Simulation summary

## K3Na3Bi2 [P-6m2]
PBEsol results
atomic volume: 37.5 Å^3/atom

## hcp platinum [P63/mmc]
PBE+SOC results
DOS near EF (about ±0.2 eV): 1.579 states/eV per atom